Computed values

With r2SCAN, we obtain for the 9 O atoms (those within 4 Å of the defect) at an O vacancy (charge +2; the missing O was bonded to 1 Ga and 2 Zn; nearest metals Ga at 2.5 Å, Zn at 2.8 Å, Zn at 2.9 Å, In at 3.0 Å and Ga at 3.7 Å) in low-density amorphous InGaZnO4 (4.75 g/cm³) (remark: not checked against measurements; a learned potential made the glass; without the cell's charged background, about 0.2 eV higher per unit of positive charge) an average initial-state O 1s BE shift vs. the same atoms in the defect-free cell of 0.38 eV.